First-principles data

- SrPd₄P₂ (space group P4₂/mnm), (211) surface: DFT (r2SCAN) γ_surf 0.99 J m⁻²
- TaAl₅ (space group P6₃22), (10-11) surface: r2SCAN+rVV10 γ_surf 1.59 J m⁻²
- Ca2ZnO3 (space group P-3m1), (10-12) surface: DFT (r2SCAN) γ_surf 0.71 J m⁻²
- Sc₃AuO (space group Imma), (100) surface: r2SCAN+rVV10 γ_surf 1.80 J m⁻²
- Mn₃Fe₃(PO₄)₄ (space group P2₁), (12-1) surface: DFT (r2SCAN) (remark: perhaps lowered by a distortion) γ_surf 0.71 J m⁻²
- Sc₃Ni₄Ge₄ (space group Immm), (001) surface, ISPIN = 1: DFT (r2SCAN) γ_surf 1.57 J m⁻²
- CaAu₂ (space group Imma), (011) surface: r2SCAN+rVV10 γ_surf 0.94 J m⁻²
- AgCuZnGeTe₄ (space group I-4), (110) surface: DFT (r2SCAN) γ_surf 0.44 J m⁻²
- ScHf₃ (space group P6₃/mmc), (11-20) surface: DFT (r2SCAN) γ_surf 1.97 J m⁻²
- CuBC₄N₄ (space group P-43m), (211) surface: r2SCAN+rVV10 γ_surf 0.47 J m⁻²
- HgSbP (space group P3m1), (0001) surface: r2SCAN+rVV10 γ_surf 0.41 J m⁻²
- Fe₅Co₄ (space group I4/mmm), (105) surface: DFT (r2SCAN) γ_surf 2.87 J m⁻²